Simulation summary

compound & space group & system & method & remark & result & measured \\
\hline
molybdenum trioxide-II & P2$_{1}$/m & chromium substituting for molybdenum, site fraction 1/8 & HSE06 & doubtful: it includes the strain energy of another functional's geometry & energy of substitution 3.06 eV & - \\
monoclinic Au1 Li1 S2 & C2/m & phosphorus substituting for sulfur, 5.56% P doping & PBEsol & - & unit-cell parameter b 3.571 Å; unit-cell edge length c 6.352 Å; mean dopant–neighbour distance over the 5 closest atoms 2.601 Å; relative change in volume per atom -0.030 % & - \\
KPbP & P63mc & neutral P-on-Pb antisite, 24-atom cell, from the pure elements & vdW-DF2 & doubtful: it includes the strain energy of another functional's geometry & ΔE$_{f}$ 0.48 eV & - \\
rhombohedral Ag1 Bi1 Cl6 Li2 & R3 & - & HISS & - & calculated largest E$_{g}$ near the Fermi energy 4.829 eV; calculated energy separation between the highest filled and lowest empty states 4.829 eV & - \\
4H-silver & - & (10$\bar{1}$1)-oriented surface, film thickness 4.2 Å & r²SCAN & - & WF 4.50 eV & Ag (phase not stated): work function 4.3 eV (in vacuum) \\
monoclinic At6 La1 Li3 & C2 & neutral lithium monovacancy (site 1 of 3), periodic cell with 30 atoms & r²SCAN & - & average outward movement of the atoms coordinating the defect site 0.079 Å; largest displacement of a host atom 0.100 Å & - \\
Ga5 In1 Se5 Te1 & - & neutral indium antisite on the gallium site (site 1 of 5) in a sheet, 36 atoms per supercell, pure elements as reference & HSE06 & doubtful: it includes the strain energy of another functional's geometry & ΔE$_{f}$ 0.28 eV & - \\
cubic Cu2 P1 & Fm$\bar{3}$m & (111)-oriented surface, film thickness 6.2 Å & BLYP & - & calculated energy band gap 0.00 eV & - \\